{"compound": "bare Cu(111) slab", "system": "C atom (bonded to 3 H and Si; one of 3 alike) of intact adsorbed trimethyl(pyrrolidino)silane, surface concentration Γ = 0.67 nm⁻²", "method": "RPBE ΔSCF on r2SCAN+rVV10 geometries", "remark": "its lab check passed, but had no case like this", "binding energy of the C 1s photoemission line (zero at the Fermi level, calibrated using one measured line) [eV]": 284.01}
{"compound": "α-cristobalite SiO2(101) slab with single (Q3) silanols at a coverage of 4.9 nm⁻²", "system": "C atom (in C4H12NO3Si; bonded to 3 H and C; one of 2 alike) of the adsorbed product of the step O-SiH2(NEt2)* + O3 → O-SiH(NEt2)(OOOH)* (earlier: SiH2(NEt2)2 binds at O-H and loses NEt2 as HNEt2), surface concentration Γ = 0.61 nm⁻²", "method": "HSE06 ΔSCF on r2SCAN+rVV10 geometries", "remark": "its lab check passed, but had no case like this; the product may have lower forms", "BE(C 1s) relative to E_vac of the surface prior to adsorption (single-line experimental calibration) [eV]": 290.25}
{"compound": "a-Al2O3 functionalized with OH at 7.2 groups/nm²", "system": "C atom (bonded to 3 H and C; one of 4 alike) of intact adsorbed Hf(OEt)4, surface concentration Γ = 0.45 nm⁻²", "method": "HSE06 ΔSCF on r2SCAN+rVV10 geometries", "remark": "its lab check passed, but had no case like this; one small patch, and a learned potential made the glass; the surface is metastable, as it has a lower form; a bond of the surface opens", "BE(C 1s) relative to E_vac of the surface prior to adsorption (single-line experimental calibration) [eV]": 289.72}
{"compound": "hydroxylated rutile SnO2(110) (OH_t 4.7 nm⁻², OH_br 4.7 nm⁻²)", "system": "C atom (in C2H6Ga; bonded to 3 H and Ga; one of 2 alike) of the adsorbed product of the step O-H* + GaMe3 → O-GaMe2* + CH4, surface concentration Γ = 0.78 nm⁻²", "method": "r2SCAN ΔSCF on r2SCAN+rVV10 geometries", "remark": "its lab check passed, but had no case like this; the product may have lower forms", "BE(C 1s) relative to E_vac of the surface prior to adsorption (single-line experimental calibration) [eV]": 288.62}
{"compound": "bare, unpassivated (10-10) AlN", "system": "C atom (in C9H24HfN3; bonded to 3 H and N; C-N 1.47 Å) of reacted Hf(NEtMe)4 (split into C9H24HfN3 (on Al and N) and C3H8N (on Al)), surface concentration Γ = 0.59 nm⁻²", "method": "HSE06 ΔSCF on r2SCAN+rVV10 geometries", "remark": "its lab check passed, but had no case like this; other products may be lower", "BE(C 1s) relative to E_vac of the surface prior to adsorption (single-line experimental calibration) [eV]": 290.22}
{"compound": "hydroxylated monoclinic HfO2(001), with 7.6 bridging OH per nm²", "system": "C atom (in C7H11HfN; bonded to 3 H and N; one of 2 alike) of the adsorbed product of the step O-H* + O-Hf(C5H5)(NMe2)2* → (O)2Hf(C5H5)(NMe2)* + HNMe2 (earlier: HfCp(NMe2)3 binds at O-H and loses NMe2 as HNMe2), coverage 0.95 per nm²", "method": "PBEsol ΔSCF on r2SCAN+rVV10 geometries", "remark": "its lab check passed, but had no case like this; the product may have lower forms", "BE(C 1s) relative to E_vac of the surface prior to adsorption (single-line experimental calibration) [eV]": 290.18}
{"compound": "(0001)-oriented wurtzite-phase ZnO, surface-hydroxylated to 5.6 bridging OH groups/nm²", "system": "C atom (bonded to 3 H and C; C-C 1.50 Å) of intact adsorbed acetylacetone (enol), surface concentration Γ = 0.92 nm⁻²", "method": "r2SCAN ΔSCF on r2SCAN+rVV10 geometries", "remark": "the slab has an unscreened polarization field; the slab's own field lowers the top's lines by roughly 0.2 eV against the substrate's; at best metastable, as a reacted form is lower; a bond of the surface opens", "BE(C 1s) relative to E_vac of the surface prior to adsorption (single-line experimental calibration) [eV]": 288.43}
{"compound": "clean Ge(100)-p(2×2) with buckled dimers", "system": "C atom (in C2H6Al; bonded to 3 H and Al; one of 2 alike) of the adsorbed product of the step AlMe3 → AlMe2* + Me*, surface concentration Γ = 0.78 nm⁻²", "method": "r2SCAN ΔSCF on r2SCAN+rVV10 geometries", "remark": "its lab check passed, but had no case like this; the product may have lower forms", "BE(C 1s) relative to E_vac of the surface prior to adsorption (single-line experimental calibration) [eV]": 287.75}
{"compound": "hydroxylated anatase TiO2(001) at a terminal OH coverage of 4.7 nm⁻²", "system": "C atom (bonded to 3 H and N; one of 8 alike) of intact adsorbed Hf(NMe2)4, surface concentration Γ = 0.78 nm⁻²", "method": "PBEsol ΔSCF on r2SCAN+rVV10 geometries", "remark": "its lab check passed, but had no case like this; the real surface's full reconstruction is left out; at best metastable, as a reacted form is lower", "BE(C 1s) relative to E_vac of the surface prior to adsorption (single-line experimental calibration) [eV]": 290.79}
{"compound": "bare Pt(111) slab", "system": "C atom (bonded to 3 H and O) of intact adsorbed MeOH, surface concentration Γ = 0.94 nm⁻²", "method": "r2SCAN ΔSCF on r2SCAN+rVV10 geometries", "binding energy of the C 1s photoemission line (zero at the Fermi level, calibrated using one measured line) [eV]": 285.73}
{"compound": "(0001)-oriented β-Si3N4 with surface concentrations of 6.0 × 10¹⁴ NH2/cm² and 6.0 × 10¹⁴ NH/cm²", "system": "C atom (in C5H4F3O2, which has no bond to the surface; bonded to 3 F and C) of reacted trifluoroacetylacetone (enol) (split into C5H4F3O2 (with no bond to the surface) and H (on N)), surface concentration Γ = 0.67 nm⁻²", "method": "r2SCAN ΔSCF on r2SCAN+rVV10 geometries", "remark": "its lab check passed, but had no case like this; other products may be lower; less sure, as electrons probably drifted into a level that the hole pulls down", "BE(C 1s) relative to E_vac of the surface prior to adsorption (single-line experimental calibration) [eV]": 296.03}
{"compound": "bare θ-TaN(0001), ending in Ta", "system": "C atom (in C2H5; bonded to 3 H and C, and to Ta of the surface) of reacted EtSH (split into C2H5 (on Ta), S (on Ta) and H (on Ta)), surface concentration Γ = 1.12 nm⁻²", "method": "RPBE ΔSCF on r2SCAN+rVV10 geometries", "remark": "its lab check passed, but had no case like this; the surface is metastable, as it has a lower form; other products may be lower", "binding energy of the C 1s photoemission line (zero at the Fermi level, calibrated using one measured line) [eV]": 284.80}
{"compound": "hydroxylated hexagonal La2O3(0001) with a surface OH concentration of 10.0 × 10¹⁴ cm⁻²", "system": "C atom (in CH3Al; bonded to 3 H and Al) of the adsorbed product of the step O-H* + O-AlMe2* → (O)2AlMe* + CH4 (earlier: AlMe3 monomer binds at O-H and loses Me as CH4), surface concentration Γ = 0.83 nm⁻²", "method": "r2SCAN ΔSCF on r2SCAN+rVV10 geometries", "remark": "its lab check passed, but had no case like this; one of several forms of this termination; the surface is metastable, as it has a lower form; the product may have lower forms; a little less sure, as it converged slowly", "BE(C 1s) relative to E_vac of the surface prior to adsorption (single-line experimental calibration) [eV]": 287.27}
{"compound": "bare, unpassivated (100) TiN", "system": "C atom (in C4H10O3P; bonded to 2 H and 2 C; one of 2 alike) of reacted BuPO3H2 (split into C4H10O3P (on Ti) and H (on Ti)), surface concentration Γ = 0.56 nm⁻²", "method": "r2SCAN ΔSCF on r2SCAN+rVV10 geometries", "remark": "its lab check passed, but had no case like this; other products may be lower; the hole is probably overscreened in this small cell; a charge-transfer final state, so the main line may lie higher", "binding energy of the C 1s photoemission line (zero at the Fermi level, calibrated using one measured line) [eV]": 286.27}
{"compound": "bare monoclinic ZrO2(-111)", "system": "C atom (in CF; bonded to F, and to O and Zr of the surface) of reacted CF2 (split into CF (on O and Zr) and F (on Zr)), coverage 0.75 per nm²", "method": "HSE06 ΔSCF on r2SCAN+rVV10 geometries", "remark": "its lab check passed, but had no case like this; other products may be lower; less sure, as electrons probably drifted into a level that the hole pulls down", "BE(C 1s) relative to E_vac of the surface prior to adsorption (single-line experimental calibration) [eV]": 293.82}
{"compound": "bare (001) surface of C54-TiSi2", "system": "C atom (in C6MoO5; bonded to O and Mo; C-O 1.18 Å, C-Mo 2.02 Å) of reacted Mo(CO)6 (split into C6MoO5 (on Si and Ti) and O (on Si and Ti)), surface concentration Γ = 0.64 nm⁻²", "method": "RPBE ΔSCF on r2SCAN+rVV10 geometries", "remark": "its lab check passed, but had no case like this; the thin slab distorts; the surface is metastable, as it has a lower form; other products may be lower", "binding energy of the C 1s photoemission line (zero at the Fermi level, calibrated using one measured line) [eV]": 286.11}
{"compound": "bare W(110) slab", "system": "C atom (bonded to 3 H and N; one of 6 alike) of intact adsorbed ZrCp(NMe2)3, surface concentration Γ = 0.88 nm⁻²", "method": "r2SCAN ΔSCF on r2SCAN+rVV10 geometries", "remark": "its lab check passed, but had no case like this; partly dissociated, with a bond stretched by over 18%", "binding energy of the C 1s photoemission line (zero at the Fermi level, calibrated using one measured line) [eV]": 285.57}
{"compound": "bare Rh(111) slab", "system": "C atom (in C2H6N; bonded to 3 H and N; one of 2 alike) of the adsorbed product of the step SiMe3(NMe2) → SiMe3* + NMe2*, surface concentration Γ = 1.01 nm⁻²", "method": "RPBE ΔSCF on r2SCAN+rVV10 geometries", "remark": "its lab check passed, but had no case like this; the product may have lower forms", "binding energy of the C 1s photoemission line (zero at the Fermi level, calibrated using one measured line) [eV]": 285.02}
{"compound": "Ru(0001), with a full layer of H in fcc hollows", "system": "C atom (in a molecule with no bond to the surface; bonded to 3 H and Si; one of 3 alike) of intact adsorbed SiMe3(NEt2), coverage 0.99 per nm²", "method": "PBEsol ΔSCF on r2SCAN+rVV10 geometries", "remark": "its lab check passed, but had no case like this; at best metastable, as a reacted form is lower; the hole is probably overscreened in this small cell; a charge-transfer final state, so the main line may lie higher", "binding energy of the C 1s photoemission line (zero at the Fermi level, calibrated using one measured line) [eV]": 284.46}
{"compound": "bare NiAl(110)", "system": "C atom (in a molecule with no bond to the surface; bonded to 3 H and N; C-N 1.44 Å; one of 8 alike) of intact adsorbed Ta(NMe2)5, coverage 1.08 per nm²", "method": "PBEsol ΔSCF on r2SCAN+rVV10 geometries", "remark": "its lab check passed, but had no case like this", "binding energy of the C 1s photoemission line (zero at the Fermi level, calibrated using one measured line) [eV]": 284.74}
{"compound": "bare diamond(100), with symmetric dimers (2×1)", "system": "surface C atom (bonded to 3 C, and to C of the adsorbate; 0.1 Å above the adsorbate-free surface's top heavy atom; one of 2 alike) beside reacted acetylacetone (enol) (split into C5H7O2 (on C) and H (on C)), coverage 0.99 per nm²", "method": "HSE06 ΔSCF on r2SCAN+rVV10 geometries", "remark": "other products may be lower", "BE(C 1s) relative to E_vac of the surface prior to adsorption (single-line experimental calibration) [eV]": 290.64, "C 1s core-level shift with respect to the substrate line [eV]": -0.36}
{"compound": "bare Mo(110)", "system": "C atom (in C2H6N; bonded to 3 H and N; one of 4 alike) of the adsorbed product of the step Ti(NMe2)3* → Ti(NMe2)2* + NMe2* (earlier: Ti(NMe2)4 dissociates at its bond to NMe2), coverage 0.89 per nm²", "method": "RPBE ΔSCF on r2SCAN+rVV10 geometries", "remark": "its lab check passed, but had no case like this; the product may have lower forms", "binding energy of the C 1s photoemission line (zero at the Fermi level, calibrated using one measured line) [eV]": 285.45}
{"compound": "NiSi(010) (clean surface, Pnma indexing, b = shortest axis)", "system": "C atom (bonded to O and Cr, and to Si and Ni of the surface) of intact adsorbed Cr(CO)6, surface concentration Γ = 0.89 nm⁻²", "method": "r2SCAN ΔSCF on r2SCAN+rVV10 geometries", "remark": "its lab check passed, but had no case like this; the thin slab distorts; the surface is metastable, as it has a lower form; at best metastable, as a reacted form is lower", "binding energy of the C 1s photoemission line (zero at the Fermi level, calibrated using one measured line) [eV]": 284.35}
{"compound": "Si(111), with one Cl on each top Si atom", "system": "C atom (in CF2; bonded to 2 F, and to Cl and Si of the surface) of reacted CF2 (turned into CClF2 (with Cl from the slab, on Si)), coverage 0.87 per nm²", "method": "r2SCAN ΔSCF on r2SCAN+rVV10 geometries", "remark": "other products may be lower", "BE(C 1s) relative to E_vac of the surface prior to adsorption (single-line experimental calibration) [eV]": 294.90}
{"compound": "Si0.5Ge0.5(100)-(2×1) slab whose dimer atoms each carry one Cl", "system": "C atom (in C6H16NSi; bonded to H, N and 2 C; one of 2 alike) of reacted SiH3(NiPr2) (split into C6H16ClNSi (with Cl from the slab, with no bond to the surface) and H (on Ge)), surface concentration Γ = 0.82 nm⁻²", "method": "PBEsol ΔSCF on r2SCAN+rVV10 geometries", "remark": "its lab check passed, but had no case like this; one random arrangement of the alloy; other products may be lower", "BE(C 1s) relative to E_vac of the surface prior to adsorption (single-line experimental calibration) [eV]": 291.00}
{"compound": "bare, unpassivated (110) In0.5Ga0.5As", "system": "C atom (bonded to 3 H and C; one of 2 alike) of intact adsorbed iPrOH, surface concentration Γ = 0.69 nm⁻²", "method": "r2SCAN ΔSCF on r2SCAN+rVV10 geometries", "remark": "its lab check passed, but had no case like this; the alloy is an ordered stand-in", "BE(C 1s) relative to E_vac of the surface prior to adsorption (single-line experimental calibration) [eV]": 290.17}